Compound & Space group & Case & Functional & Computed energy band gap [eV] \\
\hline
CaNiGa$_4$ (0 0 1) surface & Pmma, no. 51 & d$_{slab}$ = 6.8 Å & BEEF-vdW & 0.00 \\
AuCuSn$_2$ & R$\bar{3}$, no. 148 & - & HSE12s & 0.00 \\
CaY5Ru4 & P4/mmm & (101) surface, 10.0 Å film & PBEsol & 0.00 \\
Ca5S4Se & C2/m & (100) surface, 11.6 Å film & PBEsol & 1.07 \\
ordered W$_{0.75}$Mo$_{0.25}$C (11$\bar{2}$0) surface & P$\bar{6}$m2, no. 187 & d$_{slab}$ = 4.3 Å & r²SCAN+SOC & 0.00 \\
ordered In$_{0.5}$Al$_{0.5}$Se & C2/m, no. 12 & - & HSE06 & 0.00 \\
ScRhAs (10$\bar{1}$0) surface & P$\bar{6}$2m, no. 189 & d$_{slab}$ = 5.7 Å & PBEsol & 0.00 \\
LaBi$_3$ (1 0 0) surface & I4/mmm, no. 139 & d$_{slab}$ = 4.7 Å & HSE06 & 0.00 \\